DFT results

When a (100)-oriented film of HfGeTe (roughly 10 angstroms thick) is calculated with GGA-PBEsol, the electron work function is 4.40 eV.
When the (110) surface of CoNiCu in P4mm (3.5 Å film) is calculated with HISS, the electron work function is 4.45 eV.
We ran HSE06 on the (0001) surface of Mg4Cu2Zn in R-3m (7.0 Å film) and found that its electron work function is 3.43 eV.
When the (100) surface plane of tetragonal Cu2RhSc in I4/mmm, No. 139 (t_film = 7.3 Å) is calculated with r²SCAN, the electron work function is 3.70 eV.
When the (10-10) surface plane of hexagonal Al3AuPt2Zr3 in P-62m, No. 189 (t_film = 5.9 Å) is calculated with HSE12s, the electron work function is 3.56 eV.
We ran GGA-PBEsol on the (10-11) surface plane of rhombohedral Ni6Ta7 in R-3m, No. 166 (t_film = 4.2 Å) and found that its electron work function is 4.38 eV.
We ran HSE06 on the (11-20) surface plane of rhombohedral Zn2PdBa in R3m, No. 160 (t_film = 8.8 Å) and found that its electron work function is 2.85 eV.
We ran PBEsol+U on the (010) surface of GdSi in Pnma (5.8 Å film) and found that its electron work function is 3.43 eV.
When the (11-20) surface plane of trigonal Ga2Pd2YBa in P-3m1, No. 164 (t_film = 6.8 Å) is calculated with r²SCAN, the electron work function is 3.15 eV.
When the (100) surface plane of tetragonal Mo4W4Ta in I4/mmm, No. 139 (t_film = 4.7 Å) is calculated with GGA-PBEsol, the electron work function is 4.13 eV.
When the (001) surface plane of orthorhombic PtTa in Pmma, No. 51 (t_film = 14.9 Å) is calculated with GGA-PBEsol, the electron work function is 4.20 eV.
We ran GGA-PBEsol on the (100) surface plane of monoclinic Mo2As3 in P21/m, No. 11 (t_film = 12.0 Å) and found that its electron work function is 5.11 eV.
When the (100) surface plane of tetragonal RuDyAsO in P4/nmm, No. 129 (t_film = 4.0 Å) is calculated with SOGGA, the electron work function is 4.32 eV.
When the (10-11) surface of Rh4Cu in R-3m (9.2 Å film) is calculated with r²SCAN, the electron work function is 4.77 eV.
We ran r²SCAN on the (110) surface plane of monoclinic Cr2Mg2O7 in C2/m, No. 12 (t_film = 4.9 Å) and found that its electron work function is 5.35 eV.
We ran HISS on the (100) surface plane of monoclinic Ag8Au3 in C2/m, No. 12 (t_film = 4.4 Å) (remark: doubtful) and found that its electron work function is 4.42 eV.
We ran TM on the (010) surface of ZrMoGe in Pnma (7.1 Å film) and found that its electron work function is 3.92 eV.
When the (100) surface of LaFeCN in P4/nmm (9.0 Å film) is calculated with GGA-PBEsol, the electron work function is 3.10 eV.
When the (100) surface of W5Ag in Cmmm (9.1 Å film) is calculated with mBEEF, the electron work function is 4.95 eV.
When the (10-10) surface plane of hexagonal AlPtTh in P-62m, No. 189 (t_film = 18.7 Å) is calculated with r2SCAN+SOC, the electron work function is 2.97 eV.
When the (11-20) surface of Sb4Te3 in R-3m (4.3 Å film) is calculated with GGA-PBEsol, the electron work function is 4.19 eV.
When the (11-20) surface plane of rhombohedral silver indium diselenide in R-3m, No. 166 (t_film = 5.9 Å) is calculated with GGA-PBEsol, the electron work function is 4.81 eV.
When the (110) surface plane of tetragonal ZnLa2Ca in P4mm, No. 99 (t_film = 7.7 Å) is calculated with r²SCAN, the electron work function is 2.82 eV.
We ran GGA-PBEsol on a (10-10)-oriented film of BiMg5 (~8 Å thick ({11-20} of the parent hexagonal lattice), outermost Mg replaced by In) and found that its electron work function is 3.86 eV.
We ran GGA-PBEsol on the (110) surface plane of cubic CuAgYLa in F-43m, No. 216 (t_film = 12.7 Å) and found that its electron work function is 3.02 eV.
We ran GGA-PBEsol on the (010) surface plane of orthorhombic YB2C in Pbam, No. 55 (t_film = 3.4 Å) and found that its electron work function is 2.81 eV.
When the (100) surface plane of tetragonal Bi2Zn2Ba in I4/mmm, No. 139 (t_film = 10.0 Å) is calculated with SOGGA, the electron work function is 3.63 eV.
We ran HSE06 on the (101) surface plane of tetragonal ZnPt5Ta4 in P4/mmm, No. 123 (t_film = 11.1 Å) and found that its electron work function is 4.36 eV.
We ran GGA-PBEsol on the (101) surface plane of tetragonal W4VSi3 in I4/mcm, No. 140 (t_film = 6.4 Å) and found that its electron work function is 4.63 eV.
When the (100) surface of PdAu4In in C2/m (17.4 Å film) is calculated with MVS, the electron work function is 4.62 eV.
We ran r2SCAN+D3(BJ) on the (100) surface plane of tetragonal Pd2PtHf in I4/mmm, No. 139 (t_film = 7.9 Å) and found that its electron work function is 4.34 eV.
When a (100) film of Ru5Rh (about 12 Å thick ({10-11} on the underlying hexagonal axes), with Ni for the outermost Ru) is calculated with HISS, the electron work function is 4.81 eV.